{"formula": "InGaZnO4", "sg": "#10", "case": "vacancy on the O sublattice, Ga and Zn ordered in rows, charge +1, spin 1/2, on the O site with 3 In and 1 Zn at a mean 2.12 Å, about Cs symmetry, nucleus: Zn with 4 O at 1.92 to 2.15 Å, 3.78 Å from the atom with the most spin", "xc": "HSE06", "remark": "this charge is never the stable one", "quadrupole coupling constant of ⁶⁷Zn [MHz]": 32.1, "EFG asymmetry parameter η": 0.00, "∫(ρ↑ − ρ↓) dV over the atom's Voronoi cell [electrons]": 0.093, "local s-channel spin population (PAW-sphere projection) [electrons]": 0.003, "l = 1 component of the spin population in the atom's PAW sphere [electrons]": 0.005, "atomic d spin population ρd (PAW sphere) [electrons]": 0.007}
{"formula": "TiSi (100)", "sg": "#62", "case": "FeB-type structure, axes b < c < a, 19.5 Å slab, with a stepped cut in a cell of 4.99 × 7.26 Å, on one of the slab's two faces, for the outermost Si atom", "xc": "r2SCAN", "remark": "r2SCAN probably overstates the clean faces' magnetism", "q_Bader [e]": -1.34, "shortest Si-Ti interatomic distance [Å]": 2.491, "atomic magnetic moment [μ_B]": 0.04}
{"formula": "Al(C2H5)2Cl* → Al(C2H5)2* + Cl* on the Al-terminated NiAl(100) surface", "xc": "RPBE//rev-vdW-DF2", "remark": "this method puts whole depositions too far uphill", "reaction energy for separately adsorbed reactants and products [eV]": -0.33}
{"formula": "Ga-P bond breaking by H2O in the water-solvated Ga(OH)2(H2O)-PH2 cluster model of GaP", "case": "6 further explicit waters, in pure water, hydrolysis", "xc": "PBE0-D3(BJ)/SMD//B3LYP-D4", "remark": "this method missed its lab check; includes the metal's uptake of water; the metal may hold too few waters", "ΔG(separated reactants → intermediate) at 25 °C (bond intact, no new groups on the metal other than aqua ligands) [kJ mol⁻¹]": -3.0}
{"formula": "(111) face of bare nickel", "case": "ordered monolayer of the carboxylic acid C13H10O2 (R-COOH → RCOO* + ½ H2, R = biphenyl-4-yl)", "xc": "BEEF-vdW on rev-vdW-DF2 geometries", "remark": "this kind of calculation missed its lab check", "molecular areal density of lowest energy per molecule (candidates 3.21, 3.85 and 4.81) [molecules/nm²]": 3.85}
{"formula": "Mo(CH2CHCHCH2)3 adsorbed on CH2CHCHCH2-precovered Mo(110) with 1.7 CH2CHCHCH2 per nm²", "case": "1.75 nm² cell", "xc": "RPBE//rev-vdW-DF2", "remark": "the same calculation in rev-vdW-DF2 missed its lab check on clean surfaces", "adsorption energy (negative values indicate binding) [eV]": -0.07}
{"formula": "homogeneous gas-phase protolytic reaction between RuO(NH2)2F2 and NH3 producing RuO(NH2)3F and HF", "xc": "ωB97X-D3(BJ)", "length of the newly formed Ru–N bond in the first product [Å]": 1.88, "MBO(Ru–N) for the new bond in the first product": 1.07, "Hirshfeld atomic charge of ruthenium in product 1 [e]": 0.82, "interatomic distance R(H-F) of the newly created bond in the second product [Å]": 0.93, "BO_Mayer(H–F) of the new bond in product 2": 0.97}
{"formula": "fluorinated wurtzite-phase ZnO(10-10) in a rearranged configuration with surface fluorine, at an adsorbed HF loading of 4.5/nm²", "case": "1.34 nm² cell", "xc": "r2SCAN+rVV10", "remark": "a rebuilt layer, which a real surface needn't reach", "mean net Bader charge before modification, lifted surface Zn atoms bonded to 1 added F atoms [e]": 1.34, "average Bader atomic charge after the modification, for lifted surface Zn bonded to 1 of the added F [e]": 1.47, "initial mean length of the Zn–O back bonds that survive modification, for surface Zn that ends up lifted and bonded to 1 added F [Å]": 1.934, "mean intact Zn–O back-bond length after modification for a raised surface Zn atom bound to 1 added F [Å]": 1.982}
{"formula": "zinc-blende GaP", "sg": "F-43m", "case": "interstitial H, charge +1, C3v symmetry, local vibrational mode: the 2nd highest of 4, 2-fold degenerate", "xc": "RPBE at r2SCAN's lattice", "harmonic vibrational frequency (64-site supercell, single k-point) [cm⁻¹]": 432}
{"formula": "single interstitial Na atom in a-Hf41Si11N48", "case": "relaxed from the largest voids, mean over sites", "xc": "PBEsol on r2SCAN geometries", "remark": "the same calculation in r2SCAN missed its lab check; a learned potential made the glass; other atoms move most in some hops; single hops understate the barrier to diffusion", "energy barrier of the most facile single hop [eV]": 0.97, "solution energy at the saddle point of the lowest-barrier hop, relative to bulk Na [eV]": 1.34}
{"formula": "(111) face of bare iridium", "case": "ordered monolayer of the carboxylic acid C3H6O2 (R-COOH → RCOO* + ½ H2, R = ethyl), 3.93 molecules per nm², 1 per cell", "xc": "BEEF-vdW on rev-vdW-DF2 geometries", "remark": "not checked against measurements; a thicker slab probably binds a little more strongly", "grafting energy per molecule from the vapour onto the ungrafted surface (favourable when negative) [eV]": -0.57}
{"formula": "a-InGaO (In:Ga = 1:5)", "case": "Ga atom (with a share of the trapped electrons; neighbours O at 1.88, 1.91 and 1.93 Å; nearest metal In at 2.66 Å; 1.38 Å from the defect) at an O vacancy (charge 0; the missing O was bonded to 1 In and 2 Ga; nearest metals Ga at 1.4 Å, In at 2.0 Å, Ga at 2.7 Å, Ga at 2.9 Å and Ga at 3.3 Å)", "xc": "HSE06 on r2SCAN geometries", "remark": "such values missed their lab check; a learned potential made the glass", "C_Q(⁷¹Ga) [MHz]": -17.5, "EFG asymmetry parameter η": 0.54}